Computed values

Within BLYP+U, MnBiS2Cl [C2/m] (+3% biaxial strain in the (001) plane) (remark: doubtful) is found to have a hole eff. mass (directional harmonic avg.) of 0.710 m0.
rhombohedral B4N3P [R-3m] ([1-100], [11-20] shear strain component = +3%) was studied in PBE+D3(BJ) (remark: doubtful), where its hole eff. mass (directional harmonic avg.) equals 1.043 m0.
hexagonal MoW3Se8 [P-6m2] (uniaxial strain ε = +3% along [11-20]) was studied in r²SCAN+rVV10, where its hole eff. mass (directional harmonic avg.) equals 0.826 m0.
Within DFT-PBEsol, Sc3Al2N5 [C2/m] is found to have a hole eff. mass (directional harmonic avg.) of 0.412 m0.